Computed values

compound, symmetry, case, measured, theory, remark, E_f [eV/atom]
β′-Mg₉Si₅, -, -, -, DFT-PBEsol, -, -0.13
monoclinic Cu1 Pt4 Sn1, "C2/m, #12", -, -, r2SCAN+SOC, -, -0.19
monoclinic Ge1 N1 Sr2 Zn1, "P2₁/m, #11", -, -, PET-OMat-S (machine-learned potential), -, -0.56
orthorhombic Au2 Mg3 Zr1, "Pmc2₁, #26", -, -, DFT (r2SCAN), doubtful: it includes the strain energy of another functional's geometry, -0.48
tetragonal Ge3 Ru1 Sr1, "I4mm, #107", -, -, vdW-DF-cx, doubtful: it includes the strain energy of another functional's geometry, -0.45
cubic Be4 Fe1 Si1, "F4̄3m, #216", -, -, DFT-PBEsol, -, -0.29
rhombohedral Lu1 Na1 Se2, "R3̄m, #166", -, -, DFT (r2SCAN), -, -1.94
cubic Ag1 Ca4 Cd3, "Im3̄m, #229", -, -, PET-OMat-S (machine-learned potential), -, -0.34
tetragonal Ni1 Pt4, "I4/m, #87", -, -, PET-OMat-S (machine-learned potential), -, -0.05
cubic As4 Co3 Ir1 Ti4, "P4̄3m, #215", -, -, hybrid DFT (HSE06), -, -0.88
Rh3Sn4, C2/m, -, -, hybrid DFT (HSE06), doubtful: it includes the strain energy of another functional's geometry, -0.56
monoclinic Mo2 S1 Te3, "C2/m, #12", -, -, DFT (r2SCAN), doubtful: it includes the strain energy of another functional's geometry, -0.45
rhombohedral Au6 Ba2 Ga1 Zn1, "R3̄m, #166", -, -, DFT (r2SCAN), -, -0.57
CuSe2, P63/mmc, -, "CuSe2 (phase not stated): formation enthalpy = -41.2 kJ/mol (298.15 K, mean of calorimetric and electrochemical values)", hybrid DFT (HSE06), doubtful: it includes the strain energy of another functional's geometry, -0.06
Cu3Ru3Nb2, P-3m1, -, -, vdW-DF-cx, doubtful: it includes the strain energy of another functional's geometry, -0.08
cubic O1 S1 Sc2 Zr6, "Fm3̄m, #225", -, -, hybrid DFT (HSE06), doubtful: it includes the strain energy of another functional's geometry, -0.97
tetragonal S1 Se1 Zn2, "I4̄2d, #122", -, -, MACE-MPA-0 (machine-learned potential), -, -0.76
monoclinic Al3 In1 Se4, "Cm, #8", -, -, rev-vdW-DF2, -, -0.67
monoclinic As5 Cu8 La4 P1, "C2, #5", -, -, DFT-PBEsol, -, -0.61
orthorhombic Hf1 N5 Sc4, "Immm, #71", -, -, hybrid DFT (HSE06), doubtful: it includes the strain energy of another functional's geometry, -2.09
monoclinic Hg1 Mg2 S3 Se1 Zn1, "Cm, #8", -, -, DFT-PBEsol, -, -0.91
CaMg2P2O8, P-3, -, -, MACE-MPA-0 (machine-learned potential), -, -2.88
tetragonal Ge2 Pd1 Y2, "P4/mbm, #127", -, -, optB88-vdW, doubtful: it includes the strain energy of another functional's geometry, -0.89
monoclinic Ba4 Br4 Ge1, "C2/m, #12", -, -, rev-vdW-DF2, doubtful: it includes the strain energy of another functional's geometry, -1.83
tetragonal B3 C1 Ni8, "P422, #89", -, -, DFT (LDA), doubtful: it includes the strain energy of another functional's geometry, -0.17
NiPd5Sn8, P1, -, -, DFT (r2SCAN), -, -0.38
monoclinic Hf1 S1 Se3 Zr1, "Cm, #8", "2D form, 1-layer-thick film", -, DFT (LDA), doubtful: it includes the strain energy of another functional's geometry, -1.37
cubic Fe6 Ga1 Ge1, "Fm3̄m, #225", -, -, PET-OMat-S (machine-learned potential), -, -0.12
orthorhombic Br3 Cd1 Cl1 Na2, "Amm2, #38", -, -, DFT (r2SCAN), -, -1.64
Ba2VO4, P21/c, -, -, DFT-PBEsol, -, -2.78
Ti8CuNi2Pt, I4/mmm, -, -, BEEF-vdW, -, -0.35
La3As2S, Immm, -, -, DFT (LDA), doubtful: it includes the strain energy of another functional's geometry, -1.81